DFT results

| compound | space group | functional | result |
|---|---|---|---|
| K6InTe4Cl | P63mc | DFT-r2SCAN | powder SHG coefficient 5.50 pm/V; largest second-harmonic generation d coefficient for all-parallel polarisations 13.5 pm/V; Miller δ 0.217 pm/V |
| AgB2S4O16 | P-1 | r2SCAN and HSE06 | static dielectric constant 5 |